formula, system, method, remark, result
beta-Si₃N₄, "Rh dopant on a Si site (RhSi), net spin 3 μB at charge -2 and 2 μB at charge -3, in a metastable form at charge -3", HSE06, one charge is never the lowest (negative U); such values missed their lab check, emission linewidth at 0 K for hole capture by the -3 charge state 0.50 eV
S in place of one Rh atom in the top plane of the Rh(100) surface, S relaxes off the site, r2SCAN+rVV10 on rescaled rev-vdW-DF2 geometries, the same calculation in rev-vdW-DF2 missed its lab check on pure metals, S_Rh defect formation energy with chemical potentials from gas-phase H₂S minus H₂ for S and the elemental solid for Rh -2.06 eV; ΔE_seg (this site minus the equivalent site at 3.7 Å depth) -3.32 eV